First-principles data

AsSc₄SeTe₂ (I4/mmm, no. 139) was studied in r²SCAN, where its atomic volume equals 23 Å^3/atom. Cu2ZnGeTe4 (I-4) was studied in PET-OMAD-S (machine-learned potential), where its atomic volume equals 27 Å^3/atom. Within HSE, CuIr₂Zr₂ (C2/c, no. 15) (remark: doubtful: it relaxed to a cell whose proportions differ from the given one's by over 8%) is found to have an atomic volume of 17 Å^3/atom. Within vdW-DF2, Pb₃Se₅Sn₂ (I4/mmm, no. 139) is found to have an atomic volume of 32 Å^3/atom.